Computed values

Within r²SCAN, cubic CsPbBr3 (uniaxial strain ε = +0.5% along [110]) is found to have an average electron effective mass of 0.23 m0. Within SCAN, CaMgMo2N6 in P1 (-2% biaxial strain in the (010) plane) is found to have an average electron effective mass of 0.83 m0.